{"compound": "FeIr2Rh", "space_group": "Pmm2", "system": "neutral Ir vacancy (next to 4 Fe, 6 Ir and 2 Rh), 32-atom cell, from the pure elements", "method": "BEEF-vdW", "remark": "not the ground state; doubtful: it includes the strain energy of another functional's geometry", "defect formation energy [eV]": 1.55}
{"compound": "Ag12In3Sn", "space_group": "Fmmm", "system": "neutral Ag-on-In antisite (site 1 of 2), 32-atom cell, from the pure elements", "method": "r2SCAN meta-GGA", "defect formation energy [eV]": 0.10}
{"compound": "RhTe6Cl3", "space_group": "R-3c", "system": "neutral native Te interstitial, 40-atom cell, μ_i = μ_i(pure element)", "method": "r2SCAN+rVV10", "defect formation energy [eV]": 1.12}
{"compound": "SrLaCoH6", "space_group": "F-43m", "system": "neutral La vacancy, 36-atom cell, from the pure elements", "method": "HSE06 hybrid DFT", "remark": "doubtful: it includes the strain energy of another functional's geometry", "defect formation energy [eV]": 2.92}
{"compound": "VMoF6", "space_group": "R-3", "system": "neutral vacant vanadium site, 32-atom cell, μ_i = μ_i(pure element)", "method": "GGA-PBEsol", "defect formation energy [eV]": 2.57}
{"compound": "In5GaTeSe5", "system": "neutral Te-on-Se antisite (site 2 of 5) in a sheet, 36-atom cell, from the pure elements", "method": "BEEF-vdW", "remark": "doubtful: it includes the strain energy of another functional's geometry", "defect formation energy [eV]": 0.40}
{"compound": "Mg3Sc2Au2Zn", "space_group": "P-4m2", "system": "neutral Zn-on-Au antisite (14-fold site), 32-atom cell, from the pure elements", "method": "MS-B86bl", "remark": "doubtful: it includes the strain energy of another functional's geometry", "defect formation energy [eV]": 1.21}
{"compound": "Al2S2ClBr", "space_group": "Cm", "system": "neutral vacant Br site, 36-atom cell, μ_i = μ_i(pure element)", "method": "revTPSS", "remark": "doubtful: it includes the strain energy of another functional's geometry", "defect formation energy [eV]": 2.87}
{"compound": "Mg3CdSn2O8", "space_group": "Imm2", "system": "neutral Cd-on-Mg antisite (6-fold site), 28-atom cell, from the pure elements", "method": "PBEsol+D3", "remark": "doubtful: it includes the strain energy of another functional's geometry", "defect formation energy [eV]": 3.94}
{"compound": "HfTiO4", "space_group": "Pnc2", "system": "neutral Hf antisite on the Ti site, 24-atom cell, μ_i = μ_i(pure element)", "method": "r2SCAN meta-GGA", "defect formation energy [eV]": -1.19}
{"compound": "Mo4SSe2Te5", "space_group": "P3m1", "system": "neutral vacant Mo site (site 1 of 4), 36-atom cell, μ_i = μ_i(pure element)", "method": "DFT-LDA", "remark": "doubtful: it includes the strain energy of another functional's geometry", "defect formation energy [eV]": 3.60}
{"compound": "Ga4Al2PAs5", "space_group": "P1", "system": "neutral As antisite on the Al site (site 1 of 2), 24-atom cell, μ_i = μ_i(pure element)", "method": "r2SCAN+rVV10", "remark": "doubtful: it includes the strain energy of another functional's geometry", "defect formation energy [eV]": 2.80}
{"compound": "LaRh3Ga2", "space_group": "P6/mmm", "system": "neutral C at an interstitial site, 36-atom cell, μ_i = μ_i(pure element)", "method": "HSE06 hybrid DFT", "remark": "doubtful: it includes the strain energy of another functional's geometry", "defect formation energy [eV]": 1.75}
{"compound": "Ca2Pd2Cu", "space_group": "Immm", "system": "neutral vacant Ca site, 30-atom cell, μ_i = μ_i(pure element)", "method": "r2SCAN+SOC", "remark": "doubtful: it includes the strain energy of another functional's geometry", "defect formation energy [eV]": 2.52}
{"compound": "BiIn2Sb3Te9", "space_group": "P1", "system": "neutral Sb-on-In antisite (site 1 of 2), 30-atom cell, from the pure elements", "method": "r2SCAN+D3(BJ)", "defect formation energy [eV]": 0.62}
{"compound": "NaAg2SbBr6", "space_group": "R3", "system": "neutral Cu at an interstitial site, 30-atom cell, μ_i = μ_i(pure element)", "method": "GGA-PBEsol", "defect formation energy [eV]": 1.70}